Calculated properties

Q: What does r²SCAN ΔSCF on r²SCAN+rVV10 geometries give for a surface Ti atom (bonded to 7 Si, and to N of the adsorbate; 0.2 Å above the adsorbate-free surface's top heavy atom; one of 2 alike) beside reacted Sn(NMe2)4 (split into C2H6NSn (on Si and Ti), 2 × C2H6N (on Ti) and C2H6N (on Si)) on bare (001) surface of C54-TiSi2 (θ = 0.64 nm⁻²) (remark: its lab check passed, but had no case like this; the thin slab distorts; the surface is metastable, as it has a lower form; other products may be lower)?
A: The core-level Ti 2p3/2 binding-energy shift (relative to the substrate's own line) is 0.82 eV, the initial-state part of the Ti 2p3/2 shift (relative to the substrate's own line) is 1.10 eV and the final-state (screening) part of the Ti 2p3/2 shift (relative to the substrate's own line) is -0.28 eV.

Q: What does r²SCAN ΔSCF on r²SCAN+rVV10 geometries give for a surface Ti atom (bonded to 5 N, and to N of the adsorbate; 0.1 Å below the adsorbate-free surface's top heavy atom; one of 2 alike) beside the adsorbed product of the step Hf(NMe2)4 → Hf(NMe2)3* + NMe2* on bare TiN(100) (coverage 0.86 per nm²) (remark: its lab check passed, but had no case like this; the program warned about the relaxation's electronic state; the product may have lower forms)?
A: The core-level Ti 2p3/2 binding-energy shift (relative to the substrate's own line) is -0.04 eV, the initial-state part of the Ti 2p3/2 shift (relative to the substrate's own line) is -0.04 eV and the final-state (screening) part of the Ti 2p3/2 shift (relative to the substrate's own line) is 0.00 eV.

Task: estimate the PBEsol ΔSCF on r²SCAN+rVV10 geometries result for a surface Ti atom (bonded to 5 O, and to Br of the adsorbate; 0.5 Å below the adsorbate-free surface's top heavy atom) beside reacted HBr (split into Br (on Ti) and H (on O)) on bare TiO2 anatase (101) surface (θ = 0.86 nm⁻²) (remark: its lab check passed, but had no case like this; other products may be lower; less sure for a transition metal in a compound).
Answer: core-level Ti 2p3/2 binding-energy shift (relative to the substrate's own line) -0.08 eV